crystal & space group & functional & result \\
\hline
trigonal Zn2NaRbSb2 & #164 & r2SCAN+rVV10 & m_h (∥ ab) 0.24 m₀; hole effective mass along c 4.4 m₀ \\
trigonal RuHfI6 & #162 & r2SCAN+rVV10 & m_h (∥ ab) 7.6 m₀; hole effective mass along c 6.7 m₀ \\
rhombohedral CuEuF6 & #148 & DFT-r2SCAN & m_h (∥ ab) 23 m₀; hole effective mass along c 16 m₀ \\
monoclinic Cu2TeS3 & #9 & DFT-r2SCAN & effective mass of holes in the b direction 1.1 m₀; hole effective mass at 18° from [10−1] 1.2 m₀; hole effective mass at 10° from [101] 3.2 m₀ \\
monoclinic GaInF4 & #12 & DFT-r2SCAN & effective mass of holes in the b direction 1.6 m₀; hole effective mass along the a axis 1.9 m₀ \\
Rb3Pm2TmTe6 & C2/m & r2SCAN+rVV10 & hole effective mass along the a axis 0.38 m₀; effective mass of holes in the b direction 0.39 m₀; hole effective mass m_h* normal to the (001) plane 2.5 m₀ \\
AgCoF4 & P-1 & r2SCAN+U & effective mass of holes at 2° to the c-axis 2.1 m₀ \\
monoclinic Pa2O3Br4 & #12 & r2SCAN+rVV10 & effective mass of holes at 22° to the c-axis 0.62 m₀; effective mass of holes in the b direction 1.6 m₀; hole effective mass at 8° from [101] 2.1 m₀ \\
monoclinic NbPuBa2O6 & #12 & DFT-r2SCAN & m* of holes at 5° from the normal to (100) 9.4 m₀; effective mass of holes in the b direction 20 m₀; effective mass of holes at 5° to the c-axis 22 m₀ \\
Rb2KAs2Cl9 & P321 & r2SCAN+rVV10 & m_h (∥ ab) 2.3 m₀; hole effective mass along c 0.54 m₀ \\
triclinic NaZn(OH)3·3H2O & #2 & r2SCAN+rVV10 & valence-band hole effective mass at an angle of 21° to a 2.7 m₀; hole effective mass at 3° from [1−10] 6.0 m₀ \\
triclinic C6H7Cl2N & #2 & r2SCAN+rVV10 & hole effective mass at 22° from [11−1] 3.7 m₀; hole effective mass at 10° from [1−11] 29 m₀ \\